1. tetragonal Ga2SiTe (I-42d), CB electrons: HSE06 + spin-orbit coupling Seebeck coefficient S at T = 900 K and doping concentration 1e+18 cm⁻³ -702 uV/K, Seebeck coefficient S at T = 900 K and doping concentration 1e+19 cm⁻³ -505 uV/K, Seebeck coefficient S at T = 900 K and doping concentration 1e+20 cm⁻³ -310 uV/K, Seebeck coefficient S at T = 900 K and doping concentration 1e+21 cm⁻³ -138 uV/K